Computed values

When bismuth on the boron site in zinc-blende BN is calculated with G0W0@r2SCAN + r2SCAN relaxation energies (remark: spin-orbit coupling matters here, and is left out; not converged with the cell's size; the host's gap may be too narrow; not checked against measurements), the donor level (+/0) above E_v is 4.28 eV. We ran DD-r2SCAN on a defect pair of substitutional beryllium and substitutional sulfur in C [Fd-3m] (in its lowest form at each charge) and found that its acceptor level (0/−) above E_v is 5.15 eV, its shift per unit pressure of the (0/-1) defect level measured from the valence band edge, E_T − E_V is 6 meV/GPa and its pressure coefficient of E_C − ε(0/-1) is 0 meV/GPa. We ran HSE on platinum on the indium site in wurtzite InN (remark: an unsure finite-size correction; spin-orbit coupling matters here, and is left out; less sure for a partly filled d or f shell; a charge may not be stable; a lower state may be missing; this method missed its lab check) and found that its triple donor level (3+/2+) above E_v is 0.21 eV and its triple donor level (3+/2+) below E_c is 0.47 eV. When a defect pair of lithium on the zinc site and a selenium monovacancy in zinc-blende ZnSe [F-43m] (in its lowest form at each charge) is calculated with DD-r2SCAN (remark: not checked against measurements), the transition level (+/−) above E_v is 1.88 eV, the shift per unit pressure of the (+1/-1) defect level measured from the valence band edge, E_T − E_V is -113 meV/GPa and the pressure coefficient of E_C − ε(+1/-1) is 183 meV/GPa. We ran r2SCAN with HSE06 band edges on bismuth on the gallium site in ordered Ga0.25Al0.75P [P-43m] (an ordered alloy) (remark: spin-orbit coupling matters here, and is left out) and found that its double donor level (2+/+) above E_v is 0.57 eV, its double donor level (2+/+) below E_c is 1.73 eV, its donor level (+/0) above E_v is 1.18 eV and its donor level (+/0) below E_c is 1.12 eV. When a defect pair of carbon on the nitrogen site and a nitrogen monovacancy in β-Si3N4 (on the N site with 3 Si neighbours at a mean 1.73 Å and the N site with 3 Si neighbours at a mean 1.74 Å, net spin 1 μB at charge -1 and 0 μB at charge -2, in a metastable form at charge -2) is calculated with HISS (remark: the pair isn't bound at some charges; this method missed its lab check), the double acceptor level (−/2−) above E_v is 4.49 eV and the double acceptor level (−/2−) below E_c is 2.14 eV. We ran HSE on a defect pair of silicon on the boron site and silicon on the boron site in cubic BAs (in its lowest form at each charge) (remark: the pair may not be bound; not checked against measurements) and found that its donor level (+/0) above E_v is 1.46 eV, its shift per unit pressure of the (+1/0) defect level measured from the valence band edge, E_T − E_V is -7 meV/GPa and its pressure coefficient of E_C − ε(+1/0) is 0 meV/GPa. We ran HSE on Ag on Al's site in α-Al2O3 [R-3c] (net spin 1 μB at charge -1 and 0 μB at charge -2) and found that its double acceptor level (−/2−) above E_v is 3.72 eV and its double acceptor level (−/2−) below E_c is 4.40 eV. When a defect pair of substitutional aluminum and a silicon self-interstitial in diamond cubic Si (net spin 1 μB at charge +2 and 0 μB at charge +1) is calculated with DD-r2SCAN (remark: it has rearranged away from the named sites), the double donor level (2+/+) above E_v is 0.20 eV and the double donor level (2+/+) below E_c is 0.94 eV. When substitutional C at an inner N site in a freestanding WSi2N4 monolayer is calculated with dielectric-dependent range-separated hybrid r2SCAN (remark: a shallow level, mostly set by the cell's size; depends on the cell's size; such values missed their lab check), the acceptor level (0/−) above E_v is 0.87 eV, the acceptor level (0/−) below E_c is 2.39 eV and the Fermi-level position of the 0/-1 charge-state transition, with the vacuum level as zero is -4.93 eV. We ran DD-r2SCAN on interstitial N next to interstitial N in 4H-SiC [P63mc] (in its lowest form at each charge) (remark: not checked against measurements) and found that its transition level (0/2−) above E_v is 2.87 eV, its shift per unit pressure of the (0/-2) defect level measured from the valence band edge, E_T − E_V is 3 meV/GPa and its pressure coefficient of E_C − ε(0/-2) is 0 meV/GPa. We ran HSE06 on r2SCAN geometries on an Ir atom inserted into amorphous SiOCN containing 11% H (mean over cells' lowest sites) (remark: not checked against measurements; the glass is a bond-switching model) and found that its double donor level (2+/+) above E_v is 0.45 eV, its donor level (+/0) above E_v is 1.90 eV and its acceptor level (0/−) above E_v is 3.21 eV.